Simulation summary

Formula & Space group & System & Functional & Remark & Result \\
\hline
trigonal Sc$_{2}$N & P$\bar{3}$m1 & on the lattice of Sc2O & DFT-HSE06 & - & lowest optical phonon frequency at Γ (imaginary shown as negative) 215.4 cm-1 \\
tetragonal yttrium dicarbide & I4/mmm & +1% biaxial strain in the (001) plane & DFT-HSE06 & - & lowest optical phonon frequency at Γ (imaginary shown as negative) 314.6 cm-1 \\
tetragonal Mg$_{2}$ScPd$_{3}$ & P4/mmm & - & DFT-HSE06 & - & lowest optical phonon frequency at Γ (imaginary shown as negative) 87.91 cm-1 \\
trigonal InMnGaF$_{6}$ & P312 & +1.5% biaxial strain in the (0001) plane & DFT-HSE06 & - & lowest optical phonon frequency at Γ (imaginary shown as negative) 46.48 cm-1 \\
BSi2As & I-42d & at 3 GPa & DFT (LDA) & - & lowest optical phonon frequency at Γ (imaginary shown as negative) 144.2 cm-1 \\
FrK3Br4 & Cmmm & - & DFT-r2SCAN & - & lowest optical phonon frequency at Γ (imaginary shown as negative) 31.09 cm-1 \\
tetragonal Pd$_{2}$AuZn$_{3}$ & P4/mmm & at 10 GPa & HISS & - & lowest optical phonon frequency at Γ (imaginary shown as negative) 74.00 cm-1 \\
MgNiO2 & P4/mmm & - & DFT-HSE06 & - & lowest optical phonon frequency at Γ (imaginary shown as negative) 215.2 cm-1 \\
tetragonal RhAg$_{4}$ & I4/m & -1.2% uniaxial strain along [001] & DFT-r2SCAN & - & lowest optical phonon frequency at Γ (imaginary shown as negative) 106.2 cm-1 \\
tetragonal SrCu$_{2}$Te$_{2}$ & I4/mmm & -1.2% uniaxial strain along [100] & rev-vdW-DF2 & - & lowest optical phonon frequency at Γ (imaginary shown as negative) -73.56 cm-1 \\
BeTe & P42/mnm & - & DFT-PBEsol & - & lowest optical phonon frequency at Γ (imaginary shown as negative) 21.20 cm-1; mean κ$_{lat}$ (T = 300 K) 26.00 W/m·K; lattice thermal conductivity κ$_{⊥}$ (normal to c) at 300 K 20.39 W/m·K; c-axis κ$_{lat}$ at 300 K 37.22 W/m·K; κ$_{l}$,avg (300 K, no isotope scattering) 31.06 W/m·K \\
Ti2SiC & P4/mmm & +0.5% uniaxial strain along [100] & DFT-r2SCAN & doubtful & lowest optical phonon frequency at Γ (imaginary shown as negative) -83.68 cm-1 \\
GaBrCl2 & P1 & - & HSE06+D3 & - & lowest optical phonon frequency at Γ (imaginary shown as negative) 74.52 cm-1 \\
tetragonal Hf$_{2}$ZrIn & P4/mmm & - & optB88-vdW & - & lowest optical phonon frequency at Γ (imaginary shown as negative) 73.85 cm-1 \\
tetragonal cadmium silicon arsenide & P$\bar{4}$m2 & - & vdW-DF2 & - & lowest optical phonon frequency at Γ (imaginary shown as negative) 41.19 cm-1 \\
tetragonal BaCa$_{4}$Cd & P4/mmm & -1.5% biaxial strain in the (001) plane & PET-OMAD-S (machine-learned potential) & - & lowest optical phonon frequency at Γ (imaginary shown as negative) 34.97 cm-1 \\